First-principles data

Q: What does r2SCAN+U+rVV10 give for NaTl3MnCl6 (R-3c)?
A: The average net Bader charge per Na atom is 0.88 e, the average net Bader charge per Tl atom is 0.76 e, the average net Bader charge per Mn atom is 1.44 e and the average net Bader charge per Cl atom is -0.77 e.